r2SCAN+U predicts that CoPt2O6 (space group P-31m) has a Co root mean square displacement (1D RMSD) at 0 K of 0.040 angstrom, a Pt root mean square displacement (1D RMSD) at 0 K of 0.025 angstrom and an O root mean square displacement (1D RMSD) at 0 K of 0.052 angstrom.
DFT-r2SCAN predicts that H5 Mn1 Rb2 (space group No. 123) (calculated at 300 K) has a frequency ω at which the normalized cumulative κ$_{L}$ of 100 nm grains reaches 50% of 53 cm⁻¹ and a frequency ω at which the normalized cumulative κ$_{L}$ of 100 nm grains reaches 90% of 142 cm⁻¹.